DFT results

Q: What does HSE06 give for RbTeS2 in P1, no. 1?
A: The Debye temperature (elastic) is 127.0 K.

Q: What does r²SCAN give for C_N (next to 3 Sc and 3 Zr) in Sc5Zr3N8 in R-3m, no. 166 (sublattice concentration 1/16)?
A: The length of lattice vector a is 6.434 Å, the unit-cell edge length c is 15.74 Å, the mean distance between the dopant and its 6 nearest neighbours is 2.270 Å and the relative change in volume per atom is 0.705 %.

As measured, HgSe (F-43m) has an ionisation energy of 5.8 eV (photoelectric threshold).
Task: estimate the r²SCAN result for the (100) face of HgSe in Pmmn, no. 59 (6.5 Å thick film).
Answer: ionization potential (IP) 5.7 eV

Task: estimate the LDA result for ZrTiSe4 in P2/m, no. 10.
Answer: density of electronic states g(E) within roughly 0.4 eV on either side of the Fermi level 0.288 states/eV per atom